DFT results

PET-OMAD-S (machine-learned potential) run on Al4Hf3C6 (space group #166), -1.5% isotropic strain within the (0001) plane finished: total energy per atom referenced to zero strain = 7.866 meV atom⁻¹, ⟨σ_∥⟩ (tension positive) = -7.291 GPa
PBEsol run on WSSe, two-dimensional crystal, in-plane strain: +1.2%, biaxial finished: total energy per atom referenced to zero strain = 4.210 meV atom⁻¹, average in-plane stress (tensile positive) = 1.930 N/m